{"formula": "ordered InAs0.5Sb0.5(010)", "sg": "Cm", "case": "5.7 Å film", "xc": "DFT-PBE", "density of states within about 0.2 eV of the Fermi level [states/eV per atom]": 0.310}
{"formula": "Rb2PdC2(11-20)", "sg": "P-3m1", "case": "5.3 Å film", "xc": "DFT-PBEsol", "electron affinity [eV]": 0.61}
{"formula": "InGa3TeSe3", "sg": "P3m1", "case": "V_Se^0 center (site 2 of 3), under -2.4% of biaxial strain in the (0001) plane (on the ordered crystal's own axes), 32-atom cell, from the pure elements", "xc": "PBE+D3(BJ)", "formation energy [eV]": 1.78}
{"formula": "TiPtSi2(010)", "sg": "Pmc2_1", "case": "4.7 Å film", "xc": "DFT-r2SCAN", "work function [eV]": 4.81}
{"formula": "TiGeSi", "sg": "Fdd2", "case": "Zr substituting for Ti, 25% Zr", "xc": "DFT-PBEsol", "density of states within about 0.4 eV of the Fermi level [states/eV per atom]": 0.348}
{"formula": "Ga4AlAs2Sb3", "sg": "R3m", "case": "V_Sb^0 center (next to 1 Al and 3 Ga), 30-atom cell, from the pure elements", "xc": "DFT-PBEsol", "formation energy [eV]": 2.72}
{"formula": "PaC2", "sg": "I4/mmm", "case": "(001) surface, 9.1 Å film", "xc": "DFT-r2SCAN", "work function [eV]": 4.36}
{"formula": "Co2NiCu2", "sg": "Immm", "xc": "DFT (LDA)", "remark": "doubtful: it includes the strain energy of another functional's geometry", "formation energy [eV/atom]": 0.11}
{"formula": "Mg3InGaO6", "sg": "R3m", "case": "P substituting for O (site 3 of 6), 1 in 18", "xc": "rSCAN", "net spin moment of the cell [μB]": 1, "largest spin moment on one atom [μB]": 0.338}
{"formula": "Sc2AlN3(001)", "sg": "Immm", "case": "9.2 Å film", "xc": "DFT (LDA)", "ionization potential [eV]": 3.65}
{"formula": "Ta2W", "sg": "P4/mmm", "case": "V_W^0 center, 24-atom cell, W-rich", "xc": "DFT-PBE", "formation energy [eV]": 3.03}
{"formula": "Cd2MgHgS2Te2", "sg": "Cm", "xc": "r2SCAN+D4", "hole mass (harmonic mean over directions) [m_e]": 0.274}
{"formula": "Y3Pd4", "sg": "R-3", "case": "neutral Pd vacancy (site 2 of 3), 28-atom cell", "xc": "DFT-r2SCAN", "density of states within about 0.4 eV of the Fermi level [states/eV per atom]": 0.535}
{"formula": "Ba2SrHf3O9", "sg": "P2/m", "case": "neutral Hf vacancy (site 1 of 2), 30-atom cell", "xc": "DFT-PBEsol", "mean outward shift of the defect site's first shell of neighbours [Å]": 0.080, "largest shift of a host atom [Å]": 0.266}
{"formula": "VMo2GeSi5", "sg": "Cm", "xc": "SevenNet-0 (machine-learned potential)", "remark": "without LO-TO splitting", "highest zone-center phonon [cm-1]": 339}
{"formula": "D019 WCo3(0001)", "case": "8.2 Å film", "xc": "DFT-PBE", "magnetic moment [μB/atom]": 0.33}